Simulation summary

The band of the bend of OH bonded to Si (the highest in wavenumber of 3 such; one mode per cell) at the reacting site after the step O-H* + Si(nPr)(OMe)3 → O-Si(OMe)3* + C3H8 on (101)-oriented alpha-cristobalite SiO$_{2}$ with 4.9 Q3 Si-OH surface sites per nm² (lateral cell size 1.6 nm²) was studied in PBEsol (remark: not checked against measurements; the product may have lower forms), where its infrared band strength per cell for out-of-plane polarisation equals 12 km/mol.